Within LDA, a (11-20)-oriented surface of ordered Si0.5Ge0.25Sn0.25 (R3m) (H-terminated 8.2 Å slab) is found to have a theoretical minimum direct band gap of 1.089 eV.